Calculated properties

crystal & space group & case & functional & remark & lowest stable charge state [e] \\
\hline
3R-molybdenum disulfide & R3m, No. 160 & Ag at the Mo position & r²SCAN+rVV10 with HSE06 band edges & a charge may not be stable; a lower state may be missing & -2 \\
ordered Mg$_{0.5}$Zn$_{0.5}$Se & P$\bar{4}$m2, No. 115 & Nb at the Mg position, ordered phase of the alloy & r²SCAN+rVV10 with HSE06 band edges & - & 0.00 \\
alpha-quartz germanium dioxide & P3$_1$21, No. 152 & Pt at the Ge position & DD-RSH-CAM & a further charge may be stable & -4 \\
Al7BN8 & Cm & interstitial Ni, an ordered alloy & r²SCAN with HSE06 band edges & a lower state may be missing; a charge may not be stable; the carriers may be the host's own & -2 \\